Simulation summary

With r²SCAN, against HSE06's band edges, we obtain for a H_i center in HgCdTeSe (space group R3m, no. 160) a formation energy of interstitial H⁺ at the valence-band top of 0.92 eV.